DFT results

At the DFT-r2SCAN level, In2GaP2As (Imm2, no. 44) shows a lowest zone-center optical phonon frequency (negative if imaginary) of 61.42 cm⁻¹.